DFT results

zircon-type VLuO4 by the study of doping limits (r2SCAN, against HSE06's band edges) => n-type Fermi-level pinning position below the conduction band edge -0.85 eV, p-type Fermi level limit above Ev 0.91 eV
Au2MgP2S6 [C2/m] by r2SCANh => calculated smallest valence-to-conduction band separation at the same k-point 2.84 eV, mass per unit volume 4.26 g/cm3, decomposition energy (negative if stable) 48 meV atom⁻¹
SnAuPt4CoCa(001) surface [Pmmn] by DFT (r2SCAN) => r2SCAN E_ads(H2O, molecular) -0.77 eV
NiPdAs4 [P21/c] by r2SCAN+rVV10 => magnetic moment per atom 0.0 μ_B/atom
KSrPaZrO6 [P21] by DFT (r2SCAN) => formation energy from the elements -3.5 eV per atom
GaInNi8Co12NaB6 [F-43m] by DFT (r2SCAN) => shear modulus of elasticity 94 GPa, Young's modulus 245 GPa
CoTiP(013) surface [Pnma], NSP calculation by DFT (r2SCAN) => workfunction 4.1 eV
cubic spinel Ga2ZnO4 by r2SCAN+rVV10 => average volume per atom 10 A^3/atom
Na2Th8(CN2)5N8 [R-3m], (0001) surface by G0W0 from r2SCAN, with the vacuum from r2SCAN => G0W0 electron affinity -0.41 eV, ionisation energy of the most stable surface (G₀W₀) 2.63 eV
Ta24BeBa5O66 [P1] by DFT (r2SCAN) => average volume per atom 13 A^3/atom
double perovskite ScBa2SbO6 by DFT (r2SCAN) => magnetic moment per atom 0.0 μ_B/atom
Th2Zn6Lu2O6S7 [P3m1] by DFT (r2SCAN) => average volume per atom 18 A^3/atom